Simulation summary

- clean (010)-oriented NiSi surface (Pnma convention, b shorter than a and c), C atom (bonded to 3 H and Al, and to Ni of the surface) of intact adsorbed AlMe2(OiPr), coverage 0.44 × 10¹⁴ cm⁻²: r²SCAN+rVV10 (remark: the thin slab distorts; the surface is metastable, as it has a lower form; at best metastable, as a reacted form is lower) shortest bond length C-H 1.09 Å, longest bond length C-H 1.10 Å, bond length C-Al 2.02 Å, bond length C-Ni (to the surface) 2.30 Å, height above the adsorbate-free surface's top heavy atom 2.6 Å
- a-TiSi2O6, reaction Si-O + NH3 → Si-NH2 + H-O of one molecule with one Si-O bond, for one 1.66 Å Si–O bond chosen for a low-energy transition state, attacked Si bonded to 4 O, leaving O bonded to 1 Si and 1 Ti with a bond angle of 142°: PBE0-D3(BJ) on r²SCAN+rVV10 geometries (remark: a learned potential made the glass; the highest of 2 saddles) calculated gap of the cell at Γ (at the transition state) 5.82 eV
- Zn substituting for Si near the a-SiO2/a-InGaZnO4 interface, distance to interface 1 = 1.0 Å, in a-SiO2, O coordination number 4: HSE06 (remark: one site in one model; includes a wider rearrangement of the stack; involves a charge at which the stack's own anions bond to each other; not converged with the cell's size; this method missed its lab check; includes rebonding) mass-weighted displacement ΔQ between the charge states (+1/-2) 21.3 amu^½ Å
- the gas-phase insertion RuOF4 + SiCl2 → RuO(SiCl2F)F3: PBE0-D3(BJ) on a saddle from the learned potential OrbMol-v2 (remark: not checked against measurements; DFT didn't confirm this saddle) transition-state electronic energy relative to the separated reactants (singlet path) -5.4 kJ/mol
- S-covered Al(100) at a coverage of 0.8 S atoms/nm², starting from the clean surface, reaction H2S(g) → S(surface) + H2(g), simulation cell with a 1.27 nm² cross-section parallel to the surface: rev-vdW-DF2//r²SCAN+rVV10 (remark: r2SCAN+rVV10 missed its lab check) mean reaction energy (from zero up to this coverage) -1.71 eV
- cubic gallium(III) phosphide (GaP) in F-43m, Ga vacancy at the P core of the Lomer dislocation, Burgers vector 1/2⟨110⟩, line along ⟨110⟩, glide plane (001), core structure: 5/7 ring, one defect per 15.4 Å of line: r2SCAN (remark: the crystal between the cell's cores is strongly sheared) distance of its best site from the core's centre (charge -1) 2.8 Å, excess Voronoi volume of its best site in the clean core (charge -1) -6.3 %
- gaseous Mg(OH)(acac)⁺, doublet, cation of: (acetylacetonato)(hydroxo)magnesium: ωB97X-D3(BJ) shortest Mg-O distance (center to ligand) 1.736 Å, longest Mg-O distance (center to ligand) 2.005 Å, smallest O-Mg-O angle 86 degrees, largest O-Mg-O angle 137 degrees
- Si2N2O in Cmc21, F on O's site next to N on O's site, charge +1, spin 1/2, about Cs symmetry, nucleus: O with 2 Si at 1.62 to 1.63 Å, 5.18 Å from the atom with the most spin, mean of 2 alike: PBEsol on HSE06 geometries isotropic ¹⁷O hyperfine coupling a -2.95 MHz, axial ¹⁷O hyperfine coupling b (A∥ = a + 2b) -0.72 MHz, quadrupole coupling eQVzz/h of ¹⁷O -4.93 MHz, net spin on the atom (in its Voronoi cell) 0.004 electrons
- AlN(10-10) surface with each top-layer Al capped by one OH and each top-layer N by one H, band of the bend of NH bonded to three Al (the lower in wavenumber of 2 such; one mode per cell) at the reacting site before the step O-H* + HfCl4 → O-HfCl3* + HCl, cell covering 0.9 square nanometres: PBEsol (remark: not checked against measurements) infrared intensity (per cell, field normal to the surface) 0.1 km/mol
- a-In-Ga-O (cation ratio In:Ga = 1:5), Ga atom (with a share of the trapped electrons; neighbours O at 1.91, 1.92, 1.99 and 2.01 Å; nearest metal Ga at 2.80 Å; 1.83 Å from the defect) at an O vacancy holding one H (charge -1; as H on metal; the missing O was bonded to 4 Ga; nearest metals Ga at 1.4 Å, Ga at 1.8 Å, Ga at 2.3 Å, Ga at 2.5 Å and Ga at 3.3 Å): LAK ΔSCF on r²SCAN geometries (remark: not checked against measurements; a learned potential made the glass; it may ionize in a larger cell; metals trap two of the electrons, and in HSE06 such forms are almost never as stable as charge +1; without the cell's charged background, about 0.2 eV higher per unit of positive charge) core-level Ga 2p binding-energy shift (relative to its element's mean in the defect-free film) -0.89 eV
- polar o-HfO2 with 6.25% of the cations replaced by Lu and 1.56% of the O sites left vacant as compensation, film orientation (111), biaxial strain +2%, one Hf30Lu2O63 SQS, switching path: uniform, via Pbcm, oxygen through the cation planes: PBEsol (remark: not checked against measurements) switching barrier 177.9 meV per formula unit, energy of the reversed state relative to the start, with the dopants left in place -3.6 meV per formula unit, spontaneous polarization (half the charge switched along c) 69.9 μC/cm²
- bare, unpassivated (-111) surface of the monoclinic polymorph of ZrO2, surface Zr atom (bonded to 6 O, and to O of the adsorbate; 1.3 Å below the adsorbate-free surface's top heavy atom) beside intact adsorbed H2O2, coverage 0.75 × 10¹⁴ cm⁻²: r²SCAN on r²SCAN+rVV10 geometries (remark: at best metastable, as a reacted form is lower) Bader charge of Zr (ground state) 2.65 e, Bader charge of Zr (with the core hole, counting its charge) 2.68 e
- gas-phase dissociative electron attachment e⁻ + W(CO)5(SMe2) → W(CO)4(SMe2)⁻ + CO: ωB97M-V//ωB97X-D3(BJ) (remark: not checked against measurements) thermochemical threshold energy at 0 K 0.39 eV
- wurtzite GaN in P63mc, Mn on Ga's site next to P on N's site, charge 0, spin 2, about C3v symmetry, nucleus: Mn with 3 N at 1.99 Å and 1 P at 2.24 Å, part of the defect and with the most spin: r²SCAN on HSE06 geometries (remark: not checked against measurements) quadrupole coupling eQVzz/h of ⁵⁵Mn 130 MHz
- reaction Rh(CH2CHCHCH2)(Cp)* → Rh(Cp)* + CH2CHCHCH2* on Rh(211) precovered with 7.9 O per nm², 1.78 nm² of surface per periodic cell: optB88-vdW//rev-vdW-DF2 (remark: the same calculation in rev-vdW-DF2 missed its lab check on clean surfaces' barriers; the surface itself rearranges; the layer rearranges into a higher form than its reference, and a lower one may exist; only an estimate, as no saddle converged) activation barrier from the adsorbed reactant 0.40 eV, energy of the transition state relative to the gas-phase reactant -1.64 eV
- bulk BAs (F-43m) in which Se substitutes for 6.25% of the As (N_Se = 2.3×10²¹ cm⁻³), non-SOC calculation, ordered array of neutral impurities, host at its undoped r2SCAN lattice constants: r2SCAN (remark: not checked against measurements) number of free electrons per dopant 1
- pristine nickel (111) substrate, Ti atom (in C6H18N3Ti; bonded to 3 N, and to 2 Ni of the surface) of the adsorbed product of the step Ti(NMe2)4 → Ti(NMe2)3* + NMe2*, coverage 1.20 × 10¹⁴ cm⁻²: r²SCAN+rVV10 (remark: the product may have lower forms) shortest bond length Ti-N 1.91 Å, longest bond length Ti-N 2.03 Å, shortest bond length Ti-Ni (to the surface) 2.41 Å, longest bond length Ti-Ni (to the surface) 3.04 Å, height above the adsorbate-free surface's top heavy atom 2.3 Å
- metathesis reaction GaF3 + Ga(CH3)3 → Ga(CH3)F2 + Ga(CH3)2F in the gas phase: ωB97X-D3(BJ) Ga-F distance (reacting bond in the first reactant) 1.73 Å, Ga-F Mayer bond order (reacting bond in the first reactant) 1.06, Hirshfeld charge on the Ga in the first reactant 0.83 e, Ga-C distance (reacting bond in the second reactant) 1.97 Å, Ga-C Mayer bond order (reacting bond in the second reactant) 1.03, Hirshfeld charge on the Ga in the second reactant 0.52 e
- β-Si3N4(0001) with 6.0 NH2 and 6.0 NH per nm², band of the antisymmetric N-H stretch of NH2 bonded to Si (one mode per cell) at the reacting site after the step N-H* + HfI4 → N-HfI3* + HI, 1.5 nm² cell: r²SCAN+rVV10 (remark: not checked against measurements; the product may have lower forms) infrared intensity (per cell, field normal to the surface) 1.4 km/mol
- a-In-Zn-O (cation ratio In:Zn = 5:1), O atom (bonded to 3 In and 1 Zn; 3.34 Å from the defect) at interstitial H (charge +1; as a hydroxyl; nearest metals In at 2.6 Å, In at 2.8 Å, In at 2.9 Å, In at 2.9 Å and In at 3.1 Å): r2SCAN (remark: such values missed their lab check; a learned potential made the glass; the sign means little, as η is near 1) quadrupole coupling C_Q of ¹⁷O 1.07 MHz, field-gradient asymmetry η 0.96
- breaking of the tungsten-oxygen (W-O) bond of the WO3 model cluster WO2(OH)-OWO2OH by ethanedioic acid in water, with 3 extra explicit water molecules and 1 M etchant, route where the new group first attaches to the metal: LC-ωPBE-D3(BJ)/SMD//B3LYP-D4 (remark: this method missed its lab check; the metal has fewer neighbors than in many solids, so may react far more easily than its film; the metal may hold too few waters; ωB97M-V's barriers on metals are below measured ones; forms with a further bridge, which can be much lower, were left out) Gibbs energy barrier at 25 °C (largest rise from the reactants or any minimum reached first) 39.7 kJ/mol, log10 of the Eyring rate per bond in s⁻¹ (25 °C, 1 mol/L of etchant) 5.8
- SiClI(ads) → SiCl(ads) + I(ads) on Si-terminated Mo5Si3(110): harmonic transition-state theory on r²SCAN+rVV10//rev-vdW-DF2 (remark: the same calculation in rev-vdW-DF2 missed its lab check on barriers) log10 of the forward rate constant in s⁻¹ (200 °C) 9.0, log10 of the forward rate constant in s⁻¹ (300 °C) 9.6, log10 of the forward rate constant in s⁻¹ (400 °C) 10.0, log10 of the backward rate constant in s⁻¹ (300 °C, per site at unit coverages) 3.7
- reaction AlH(CH3)2* → AlH(CH3)* + CH3* on Al/Rh-terminated RhAl(110) precovered with 3.0 CH2CHCH2 per nm², 1.01 nm² of surface per periodic cell: RPBE//rev-vdW-DF2 (remark: the saddle has no imaginary mode on a rigid slab) activation barrier from the adsorbed reactant 1.14 eV, reverse activation barrier from the separately adsorbed products 1.19 eV, energy of the transition state relative to the gas-phase reactant -0.10 eV
- a-In-Ga-O (cation ratio In:Ga = 1:2), O atom (bonded to 3 In and 1 Ga; 2.73 Å from the defect) at an O vacancy holding one H (charge +1; as H on metal; the missing O was bonded to 1 In and 2 Ga; nearest metals Ga at 1.7 Å, In at 2.0 Å, Ga at 2.6 Å, Ga at 3.3 Å and In at 3.4 Å): r2SCAN (remark: not checked against measurements; a learned potential made the glass; without the cell's charged background, about 0.2 eV higher per unit of positive charge; with the core hole its sign may differ) initial-state O 1s binding-energy shift (relative to its element's mean in the defect-free film) -0.09 eV, initial-state O 1s binding-energy shift (relative to the same atom without the defect) 0.07 eV